| Formula | System | Method | Remark | Electric quadrupole coupling constant C_Q of the ²H nucleus [MHz] | Electric field gradient asymmetry parameter |
|---|---|---|---|---|---|
| amorphous indium-gallium oxide (3:1 In:Ga) | H atom (neighbours In at 1.81 Å (which has 5 O), In at 2.07 Å (5 O); nearest O at 2.52 and 2.62 Å) at interstitial H (charge -1; as H on metal; nearest metals In at 1.8 Å, In at 2.1 Å, In at 3.1 Å, In at 3.5 Å and In at 3.7 Å) | r2SCAN | such values missed their lab check, which had only other elements; a learned potential made the glass; usually not the lowest form at this charge | 0.053 | 0.20 |
| a-InGaZnO4 model prepared by cooling at 3 K/ps | H atom (neighbours Ga at 1.58 Å (which has 4 O), Zn at 2.01 Å (4 O); nearest O at 2.41 and 2.49 Å) at interstitial H (charge -1; as H on metal; nearest metals Ga at 1.6 Å, Zn at 2.0 Å, Zn at 2.4 Å, Ga at 3.1 Å and Zn at 3.1 Å) | r2SCAN | such values missed their lab check, which had only other elements; a learned potential made the glass; usually not the lowest form at this charge | 0.078 | 0.12 |
| a-In–Ga–Zn–O with cation ratio In:Ga:Zn = 2:1:1 | H atom (neighbours Zn at 1.65 Å (which has 3 O), Zn at 1.81 Å (3 O); nearest O at 2.72 and 2.75 Å) at an O vacancy holding one H (charge +1; as H on metal; the missing O was bonded to 2 In and 2 Zn; nearest metals Zn at 1.8 Å, Zn at 2.0 Å, In at 2.3 Å, In at 2.6 Å and Ga at 3.4 Å) | LAK on r2SCAN geometries | such values missed their lab check, which had only other elements; a learned potential made the glass; the sign means little, as η is near 1 | 0.041 | 0.94 |
| amorphous In-Ga-Zn oxide (In:Ga:Zn = 5:1:3) | H atom (neighbours In at 1.87 Å (which has 4 O), In at 1.96 Å (4 O); nearest O at 2.71 and 2.84 Å) at an O vacancy holding two H (charge +2; as one H on metal and a hydroxyl; the missing O was bonded to 3 In and 1 Zn; nearest metals In at 2.1 Å, In at 2.1 Å, In at 2.6 Å, Zn at 2.7 Å and In at 3.6 Å) | LAK on r2SCAN geometries | such values missed their lab check, which had only other elements; a learned potential made the glass; includes a lasting rearrangement of the glass | 0.066 | 0.04 |
| a-In–Ga–Zn–O with cation ratio In:Ga:Zn = 3:1:1 | H atom (of a hydroxyl; nearest O at 0.982 and 1.79 Å; its O has Zn at 2.07 Å (which has 5 O), Zn at 2.24 Å (4 O), In at 2.27 Å (6 O)) at interstitial H (charge -1; as a hydroxyl; nearest metals Zn at 2.3 Å, Zn at 2.4 Å, Ga at 2.5 Å, Ga at 2.6 Å and In at 2.6 Å) | r2SCAN | such values missed their lab check, which had only other elements; a learned potential made the glass; it may ionize in a larger cell; metals trap two of the electrons, and in HSE06 such forms are almost never as stable as charge +1 | 0.239 | 0.05 |
| a-In–Ga–Zn–O with cation ratio In:Ga:Zn = 1:1:2 | H atom (of a hydroxyl; nearest O at 0.970 and 2.46 Å; its O has Zn at 1.98 Å (which has 4 O), In at 2.19 Å (5 O), In at 2.53 Å (6 O)) at interstitial H (charge +1; as a hydroxyl; nearest metals Zn at 2.3 Å, In at 2.6 Å, In at 2.8 Å, Ga at 2.8 Å and Zn at 3.3 Å) | HSE06 on r2SCAN geometries | such values missed their lab check, which had only other elements; a learned potential made the glass | 0.292 | 0.03 |
| amorphous In-Zn oxide (In:Zn = 1:3) | H atom (neighbours Zn at 1.60 Å (which has 3 O), Zn at 1.82 Å (4 O); nearest O at 2.67 and 2.81 Å) at an O vacancy holding one H (charge +1; as H on metal; the missing O was bonded to 2 In and 2 Zn; nearest metals Zn at 1.8 Å, Zn at 2.3 Å, In at 2.5 Å, In at 2.6 Å and Zn at 2.8 Å) | LAK on r2SCAN geometries | such values missed their lab check, which had only other elements; a learned potential made the glass | 0.046 | 0.78 |
| amorphous In-Ga-Zn oxide (In:Ga:Zn = 1:2:1) | H atom (of a hydroxyl; nearest O at 1.003 and 1.57 Å; its O has Ga at 1.85 Å (which has 4 O), In at 2.11 Å (6 O)) at interstitial H (charge +1; as a hydroxyl; nearest metals Ga at 2.5 Å, Ga at 2.5 Å, In at 2.6 Å, Ga at 2.9 Å and Ga at 3.3 Å) | HSE06 on r2SCAN geometries | such values missed their lab check, which had only other elements; a learned potential made the glass | 0.183 | 0.07 |
| a-In–Ga–Zn–O with cation ratio In:Ga:Zn = 2:2:1 | H atom (of a hydroxyl; nearest O at 0.992 and 1.74 Å; its O has Ga at 2.06 Å (which has 5 O), Zn at 2.09 Å (5 O), Zn at 2.10 Å (4 O)) at interstitial H (charge -1; as a hydroxyl; nearest metals Zn at 2.5 Å, Ga at 2.5 Å, In at 2.8 Å, Zn at 2.8 Å and In at 3.0 Å) | HSE06 on r2SCAN geometries | such values missed their lab check, which had only other elements; a learned potential made the glass; metals trap two of the electrons, and in HSE06 such forms are almost never as stable as charge +1 | 0.219 | 0.05 |